First-principles data

AgGaSn$_2$ in P4/mmm
functional: PET-OMat-S (machine-learned potential)
G$_{VRH}$: 13.41 GPa
Young's modulus (Voigt–Reuss–Hill average): 37.05 GPa
elastic stiffness c11: 76.64 GPa
elastic stiffness c12: 42.86 GPa
elastic stiffness c13: 40.49 GPa
elastic stiffness c33: 69.24 GPa

ZnIn$_2$SnN$_4$ in I-4
functional: HSE06 hybrid DFT
calculated band gap: 0.80 eV

YV$_2$Sn$_2$ in I4/mmm, fixed YV$_2$Ge$_2$ cell
functional: DFT (PBEsol)
lowest optical-branch frequency at the BZ center (negative for an imaginary mode): 79.42 1/cm

antiperovskite Gd$_3$AlC, under biaxial strain of -1.2% in the (001) plane
functional: DFT-LDA
calculated band gap: 0.00 eV

Ta2NiAl3 in R-3m
functional: MS-B86bl
calculated band gap: 0.00 eV

K$_3$AgO$_2$ in Ibam
functional: r2SCAN meta-GGA
ρ: 3.497 g/cc
mean nearest-neighbour distance: 2.375 Å
cell length a: 6.033 Å
b: 11.89 Å
cell parameter along the c axis: 6.808 Å
K-site bond length averaged over the 4 nearest neighbours: 2.726 Å
lab value: K3AgO2 (P212121): density = 3.45 g/cm³ (single crystal)

HfNiBi in F-43m, +3% biaxial strain in the (110) plane, other dimensions held
functional: DFT (PBEsol)
DOS near E$_F$ (about ±0.2 eV): 0.629 states/eV per atom
⟨v$_F$⟩: 4.499 10⁵ m/s
elastic strain energy: 26.21 meV atom⁻¹
average of the two in-plane principal stresses (tension taken as positive): 6.536 GPa

LaPtGe2Si in I4mm
functional: AM05
atomic volume: 19.1 A^3/atom